Calculated properties

| formula | space group | system | theory | a-axis length [angstrom] | lattice constant c [angstrom] | theoretical density [g cm⁻³] | mean nearest-neighbour distance [angstrom] | distance from cobalt to the closest atom in its first coordination shell [angstrom] | longest center-to-vertex distance in the Co coordination polyhedron [angstrom] |
|---|---|---|---|---|---|---|---|---|---|
| Mn5CoNi | R3m, rhombohedral | -2% biaxial strain in the (0001) plane | r2SCAN | 2.395 | 42.50 | 9.258 | 2.395 | 2.395 | 2.480 |